Simulation summary

Ru vacancy on Ru/Si-terminated Pnma Ru2Si(100), unreconstructed surface, lowest-energy termination
functional: PBEsol
remark: not checked against measurements; a lower form of the defect may exist; may depend on the cell's size; this ideal face wouldn't be stable in equilibrium
effective energy of formation at 300 °C with respect to the bulk stoichiometric crystal: -0.51 eV

single Al vacancy on Al3Ti(110) (D0_22 phase, Al termination), unreconstructed surface, lowest-energy termination
functional: PBEsol
remark: not checked against measurements
effective energy of formation at 300 °C with respect to the bulk stoichiometric crystal: 1.35 eV

IrSi [Pnma], interstitial Ir
functional: RPBE
remark: not checked against measurements; the perfect crystal would probably distort at 0 K; the crystal distorts easily, so it may depend on the cell; may not be converged with the cell's size
effective formation energy at 300 °C and exact stoichiometry: 1.80 eV

Zr vacancy on Al-terminated P6/mmm Zr4Al3(0001), unreconstructed surface, lowest-energy termination
functional: PBEsol
remark: not checked against measurements; its lowest form is Al vacancy plus Al on Zr's site
effective energy of formation at 300 °C with respect to the bulk stoichiometric crystal: 3.04 eV

Cu vacancy on Al/Cu-terminated D513 Cu2Al3(10-10), unreconstructed surface, lowest-energy termination
functional: RPBE
remark: not checked against measurements; its lowest form is Cu vacancy plus Al on Cu's site plus Cu on Al's site; this ideal face wouldn't be stable in equilibrium
effective energy of formation at 300 °C with respect to the bulk stoichiometric crystal: -0.06 eV

AuAl [P21/m], missing aluminum atom (V(Al)), beta = 92°
functional: PBEsol
remark: the same calculation in r2SCAN missed its lab check on diffusion in compounds
effective formation energy at 300 °C and exact stoichiometry: 0.91 eV

Pt vacancy on Al-terminated fluorite PtAl2(111), unreconstructed surface, lowest-energy termination
functional: PBEsol
remark: not checked against measurements
effective energy of formation at 300 °C with respect to the bulk stoichiometric crystal: 1.41 eV

Al4Ca [I4/mmm], interstitial Ca
functional: PBEsol
remark: not checked against measurements
effective formation energy at 300 °C and exact stoichiometry: 3.64 eV

Os2Al3 [I4/mmm], Os–vacancy pair on the Al sublattice
functional: r2SCAN
remark: this method missed its lab check on diffusion in compounds; its lowest form is Os vacancy plus 2 × Os on Al's site; uses lower magnetic states in which it wasn't relaxed
effective formation energy at 300 °C and exact stoichiometry: 3.28 eV

V atom adsorbed on Si-terminated C40-VSi2(10-10), outermost atoms shifted to the lowest-energy configuration found without enlarging the as-cut cell
functional: PBEsol
remark: not checked against measurements; its lowest form is Si vacancy plus Si adatom plus V adatom; uses lower magnetic states in which it wasn't relaxed; this form of the face wouldn't be stable in equilibrium
effective energy of formation at 300 °C with respect to the bulk stoichiometric crystal: 0.72 eV

trinickel silicide [Pm-3m], missing nickel atom (V(Ni))
functional: RPBE
remark: the same calculation in r2SCAN missed its lab check on diffusion in compounds; uses lower magnetic states in which it wasn't relaxed
effective formation energy at 300 °C and exact stoichiometry: 1.33 eV

adsorbed Si atom on C49 HfSi2(021) with Si termination, outermost atoms shifted to the lowest-energy configuration found without enlarging the as-cut cell
functional: PBEsol
remark: not checked against measurements; may include the magnetism of the slab's underside; uses lower magnetic states in which it wasn't relaxed
effective energy of formation at 300 °C with respect to the bulk stoichiometric crystal: 0.35 eV